Calculated properties

[HISS] interstitial H atom in the vicinity of the a-ZrO2/a-Al2O3 interface, 2.2 Å from interface 1 in a-Al2O3, bonded to 1 O for q = +1 and to 1 Al for q = -1 (remark: one site in one model; shallow levels aren't counted): stable charge with the Fermi level at the VBM of amorphous ZrO2 = 1 e, stable charge with the Fermi level at the CBM of amorphous ZrO2 = -1 e